DFT results

HISS run on Sc3UCo6Ge2 (space group P3m1, no. 156), biaxially strained by +2% in the (0001) plane finished: density of states within about 0.4 eV of the Fermi level = 0.444 states/eV per atom, energy relative to the unstrained cell = 5.376 meV/atom, mean in-plane stress, positive in tension = 4.200 GPa
DFT (LDA) run on MgCdCu3Sn (space group P63mc) finished: density of states within about 0.4 eV of the Fermi level = 0.233 states/eV per atom